First-principles data

Formula  Case  Functional  Remark  Isotropic hyperfine constant a(²⁹Si) [MHz]  Anisotropic part b of the silicon-29 hyperfine interaction (where A∥ = a + 2b) [MHz]
silicon-I  Al on a lattice site complexed with In on a lattice site (Al_{Si}–In_{Si}), charge -1, spin 1/2, about C3v symmetry, nucleus: Si with 3 Si at 2.33 to 2.34 Å and 1 In at 2.52 Å, 4.17 Å from the atom with the most spin, mean of 3 alike  DD-PBE0 on HSE06 geometries  the isotropic part lacks core polarization  -4.83  -3.49